When the (11-20) surface of Ba4IrCuZn2 [P-6m2] (4.4 Å film) is calculated with r²SCAN, the surface energy is 0.47 J/m².
We ran r²SCAN on RbInS2 [R-3m] (remark: doubtful) and found that its hole mass (harmonic mean over directions) is 0.716 m_e.
We ran r²SCAN on the Sc3GeS2 (001) surface [Immm] (11.2 Å slab) and found that its density of states within about 0.2 eV of the Fermi level is 0.407 states/eV per atom.
We ran HISS on Ag3Hg2In3Te6Se2 [P1] and found that its computed band gap is 0.96 eV.